Simulation summary

## amorphous SiO2 film surface with an areal OH density of 4.1/nm², reaction O-H* + HfCl4 → O-HfCl3* + HCl at a full inhibitor layer of butyl(dimethylamino)dimethylsilane (bound by SiMe2(nBu)(NMe2) + H* → SiC6H15* + C2H7N; 2.1 per nm²), cell footprint 1.45 nm², gas pressure set to 10 Pa
transition-state theory on r²SCAN+rVV10 results
remark: not checked against measurements; an unconfirmed saddle; one patch of a glass that a learned potential made; the slab has a lower form; with estimated vibrations
Arrhenius activation energy for reaction from the adsorbed state (250 °C): 0.85 eV
log10 of the attempt frequency for reaction from the adsorbed state in s⁻¹ at 250 °C: 13.1
log10 of the rate constant from the adsorbed state in s⁻¹ at 250 °C: 4.9
log10 of the reverse rate constant in s⁻¹ at 250 °C: 11.8
log10 of the reactive sticking coefficient at 250 °C: -4.7

## clean rutile TiO2(110) surface, Cl atom (in ClMoO2; bonded to Mo, and to Ti of the surface) of the adsorbed product of the step MoO2Cl2 → MoO2Cl* + Cl*, surface coverage 0.87 nm⁻²
r²SCAN on r²SCAN+rVV10 geometries results
remark: the product may have lower forms
ground-state q_Bader(Cl): -0.56 e
final-state partial charge on Cl from Bader analysis, including the charge of the core hole: 0.07 e
number of electrons gained by the adsorbate on core-hole formation from Bader analysis, which overestimates the charge transfer: 0.31